BaPdSn3 (I4mm); linear response in PBEsol; EPC constant λ: 0.33
HgBa (Pm-3m, cubic); linear response in PBEsol; EPC constant λ: 0.46
AlBeSc<sub>2</sub> (Fm-3m, cubic); linear response in r2SCAN; EPC constant λ: 0.25
LaIrSi2 (Cmcm); linear response in PBEsol; EPC constant λ: 0.56
Ga<sub>2</sub>La<sub>2</sub>Te (P6<sub>3</sub>/mmc, hexagonal); linear response in PBEsol; EPC constant λ: 0.15
Li7Rh (Fm-3m); linear response in PBEsol; EPC constant λ: 0.38
Li<sub>5</sub>GeSi (R3m, rhombohedral); linear response in PBEsol; EPC constant λ: 0.25
ReLaPO (P4/nmm, tetragonal); linear response in PBEsol; EPC constant λ: 0.77
CaRh3B2 (P6/mmm); linear response in r2SCAN; EPC constant λ: 0.14
ZnRh<sub>3</sub>Ac<sub>2</sub> (R-3m, rhombohedral); linear response in PBEsol; EPC constant λ: 0.42
Hg<sub>3</sub>Zr (Pm-3m, cubic); linear response in PBEsol; EPC constant λ: 0.54
NbZrYH<sub>3</sub> (P4/nmm, tetragonal); linear response in r2SCAN; EPC constant λ: 0.63
Cd<sub>3</sub>Nb (Pm-3m, cubic); linear response in PBEsol; EPC constant λ: 0.14
Rh<sub>6</sub>YSi<sub>3</sub>P (P-6m2, hexagonal); linear response in PBEsol; EPC constant λ: 0.21
LaCoSiH (P4/nmm); linear response in PBEsol; EPC constant λ: 0.39
ZrSiS (P4/nmm, tetragonal); linear response in PBEsol; EPC constant λ: 0.12